DFT results

Within HSE06, the Ba_Hf–V_O complex in monoclinic hafnia in P2₁/c (charge -1, spin 1/2, on the O site with 3 Hf at a mean 2.08 Å, about C1 symmetry, nucleus: Ba with 8 O at 2.38 to 3.37 Å, part of the defect, 3.54 Å from the atom with the most spin) is found to have a ¹³⁷Ba nuclear quadrupole coupling constant of -122 MHz, an asymmetry parameter of the electric-field-gradient (EFG) tensor of 0.81, an atomic spin population (Voronoi partitioning) of 0.169 electrons, a net s-electron spin within the atom's projector augmented-wave sphere of 0.012 electrons, a net p-electron spin within the atom's projector augmented-wave sphere of 0.022 electrons and a N_d↑ − N_d↓ in the atom's PAW sphere of 0.058 electrons.